Simulation summary

Task: estimate the r2SCAN-D4//ωB97X-D3(BJ) result for gaseous RhMeCl⁻ (triplet, anion of: chloro(methyl)rhodium) (remark: the singlet is spin-contaminated, so the true gap is probably about twice this).
Answer: electronic energy of the singlet relative to the triplet 0.37 eV